{"formula": "amorphous-phase InGaZnO4", "case": "O atom (bonded to 2 In, 1 Ga and 1 Zn at 1.85 to 2.42 Å), defect-free quenched configuration #6", "xc": "LAK on r2SCAN geometries", "remark": "such values missed their lab check; a learned potential made the glass", "¹⁷O quadrupolar coupling constant C_Q [MHz]": -2.70}